First-principles data

According to r2SCAN meta-GGA, the Ti-C pair (Ti(Hf)–C(O)) in polar orthorhombic HfO₂ (Pca2₁) (charge +2, at a 3-fold site of O, C1 symmetry, atom: the defect's C, with 2 O, 1 Ti and 1 Hf as neighbours) has an on-site force constant (stiffest axis, with all other atoms held) of 32.1 eV/Å², an on-site force constant (middle axis, with all other atoms held) of 16.3 eV/Å² and an on-site force constant (softest axis, with all other atoms held) of 15.8 eV/Å².